{"compound": "RbReO3Cl", "space_group": "P2_1/m, monoclinic", "method": "r²SCAN", "net moment [μB per atom]": 0.14}
{"compound": "VCo", "space_group": "Pm-3m", "method": "HSE06", "net moment [μB per atom]": 1.01}
{"compound": "Hf2MoS6", "space_group": "R-3", "system": "at 2 GPa", "method": "r²SCAN+D3(BJ)", "net moment [μB per atom]": 0.22}
{"compound": "VFeGaC", "space_group": "P-3m1, trigonal", "method": "GGA-PBEsol", "net moment [μB per atom]": 0.34}